Calculated properties

amorphous InGaZnO4, O atom (bonded to 1 In and 2 Ga; 3.11 Å from the defect) at an O vacancy holding one H (charge +1; as H on metal; the missing O was bonded to 1 In, 1 Ga and 1 Zn; nearest metals Ga at 2.0 Å, In at 2.3 Å, Zn at 2.5 Å, Ga at 2.8 Å and Ga at 3.2 Å) by HSE06 on r2SCAN geometries (remark: such values missed their lab check; a learned potential made the glass) → ¹⁷O quadrupolar coupling constant C_Q 3.69 MHz